Computed values

Task: estimate the r2SCAN+rVV10 result for antimony (Sb) (Pmma, no. 51).
Answer: reflectance at 450 nm 86 %, reflectance at 550 nm 85 %, reflectance at 633 nm 85 % and reflectance at 650 nm 85 %

Q: What does DFT (r2SCAN) give for La2PtZn3Ge4 (P-4m2, no. 115)?
A: The reflectance at 450 nm is 57 %, the reflectance at 550 nm is 59 %, the reflectance at 633 nm is 61 % and the reflectance at 650 nm is 61 %.

Q: What does DFT (r2SCAN) give for Ca5Cu3 (I4/mcm, no. 140)?
A: The reflectance at 450 nm is 58 %, the reflectance at 550 nm is 68 %, the reflectance at 633 nm is 72 % and the reflectance at 650 nm is 73 %.

Q: What does DFT (r2SCAN) give for ScPt2Zn2Ga2 (R-3m)?
A: The reflectance at 450 nm is 49 %, the reflectance at 550 nm is 51 %, the reflectance at 633 nm is 51 % and the reflectance at 650 nm is 51 %.

Q: What does DFT (r2SCAN) give for KYCu2P2 (P-3m1, no. 164)?
A: The reflectance at 450 nm is 30 %, the reflectance at 550 nm is 43 %, the reflectance at 633 nm is 44 % and the reflectance at 650 nm is 44 %.

Q: What does DFT (r2SCAN) give for Zr4GeSi3 (Pm)?
A: The reflectance at 450 nm is 44 %, the reflectance at 550 nm is 47 %, the reflectance at 633 nm is 52 % and the reflectance at 650 nm is 53 %.

Q: What does DFT (r2SCAN) give for MgAg7 (Fm-3m)?
A: The reflectance at 450 nm is 87 %, the reflectance at 550 nm is 93 %, the reflectance at 633 nm is 95 % and the reflectance at 650 nm is 95 %.

Task: estimate the DFT (r2SCAN) result for CaIr2GeSi (I4mm, no. 107).
Answer: reflectance at 450 nm 37 %, reflectance at 550 nm 44 %, reflectance at 633 nm 46 % and reflectance at 650 nm 48 %

Task: estimate the DFT (r2SCAN) result for Sc6Ru5Cu (Immm, no. 71).
Answer: reflectance at 450 nm 39 %, reflectance at 550 nm 44 %, reflectance at 633 nm 45 % and reflectance at 650 nm 46 %

Task: estimate the DFT (r2SCAN) result for Zr6NiC4 (Cmcm, no. 63).
Answer: reflectance at 450 nm 43 %, reflectance at 550 nm 43 %, reflectance at 633 nm 43 % and reflectance at 650 nm 43 %

Task: estimate the DFT (r2SCAN) result for V4GeC2As (P-6m2, no. 187).
Answer: reflectance at 450 nm 45 %, reflectance at 550 nm 51 %, reflectance at 633 nm 53 % and reflectance at 650 nm 54 %

Task: estimate the DFT (r2SCAN) result for Y2CoAl4Ge2 (I4/mmm, no. 139).
Answer: reflectance at 450 nm 44 %, reflectance at 550 nm 43 %, reflectance at 633 nm 47 % and reflectance at 650 nm 47 %

Task: estimate the DFT (r2SCAN) result for La2RuRh3 (P63/mmc, no. 194).
Answer: reflectance at 450 nm 61 %, reflectance at 550 nm 59 %, reflectance at 633 nm 60 % and reflectance at 650 nm 60 %

Task: estimate the DFT (r2SCAN) result for YIrGa4 (Pmma, no. 51).
Answer: reflectance at 450 nm 58 %, reflectance at 550 nm 57 %, reflectance at 633 nm 58 % and reflectance at 650 nm 58 %

Task: estimate the DFT (r2SCAN) result for TiCoRhIr (Pmmm, no. 47).
Answer: reflectance at 450 nm 67 %, reflectance at 550 nm 63 %, reflectance at 633 nm 59 % and reflectance at 650 nm 59 %

Task: estimate the DFT (r2SCAN) result for TiVMnFe (F-43m).
Answer: reflectance at 450 nm 49 %, reflectance at 550 nm 51 %, reflectance at 633 nm 53 % and reflectance at 650 nm 53 %

Q: What does DFT (r2SCAN) give for ScCoPdIn (F-43m, no. 216)?
A: The reflectance at 450 nm is 41 %, the reflectance at 550 nm is 54 %, the reflectance at 633 nm is 48 % and the reflectance at 650 nm is 49 %.

Task: estimate the DFT (r2SCAN) result for Ti3Mn2Ir (P4/mmm).
Answer: reflectance at 450 nm 54 %, reflectance at 550 nm 54 %, reflectance at 633 nm 57 % and reflectance at 650 nm 57 %

Task: estimate the DFT (r2SCAN) result for IrCuIn4 (I4/mcm, no. 140).
Answer: reflectance at 450 nm 46 %, reflectance at 550 nm 52 %, reflectance at 633 nm 60 % and reflectance at 650 nm 60 %

Q: What does DFT (r2SCAN) give for Nb4CAs2 (Pbam, no. 55)?
A: The reflectance at 450 nm is 50 %, the reflectance at 550 nm is 54 %, the reflectance at 633 nm is 54 % and the reflectance at 650 nm is 54 %.

Q: What does DFT (r2SCAN) give for La3In2Ge (P-3m1, no. 164)?
A: The reflectance at 450 nm is 57 %, the reflectance at 550 nm is 59 %, the reflectance at 633 nm is 61 % and the reflectance at 650 nm is 62 %.

Q: What does DFT (r2SCAN) give for Sc4SbTeSe2 (P2/m, no. 10)?
A: The reflectance at 450 nm is 31 %, the reflectance at 550 nm is 29 %, the reflectance at 633 nm is 33 % and the reflectance at 650 nm is 34 %.

Q: What does DFT (r2SCAN) give for Cu4AgAl3 (Pmma, no. 51)?
A: The reflectance at 450 nm is 63 %, the reflectance at 550 nm is 61 %, the reflectance at 633 nm is 57 % and the reflectance at 650 nm is 56 %.

Q: What does DFT (r2SCAN) give for L10 PdPt?
A: The reflectance at 450 nm is 70 %, the reflectance at 550 nm is 75 %, the reflectance at 633 nm is 78 % and the reflectance at 650 nm is 79 %.